compound; system; method; calculated minimum direct band gap [eV]
Pb2SnS3; (100) film, ~8 Å slab cut parallel to {110} of the cubic parent structure, with Cd occupying the outermost Pb sites; rVV10; 0.900